Simulation summary

Crystal, Symmetry, System, Theory, Remark, Result
zinc-blende cadmium telluride, -, +2.4% equibiaxial strain in (001), DFT-PBE, -, lowest optical-branch frequency at the BZ center (negative for an imaginary mode) 125.3 cm^-1
HfV, P-6m2, on the lattice of TiV, DFT-PBEsol, -, DOS within ~0.2 eV of EF 1.463 states/eV per atom; average Fermi velocity 2.743 10⁵ m/s
CoNiAu2Sn4, C2/m, -3% biaxial strain in the (001) plane, WC, -, V/N 19.0 Å³ per atom
Mo₂S₃Se, P3m1, -1.5% [11̄00] uniaxial strain, DFT-PBE, doubtful: it includes the strain energy of another functional's geometry, strain energy Es 7.070 meV/atom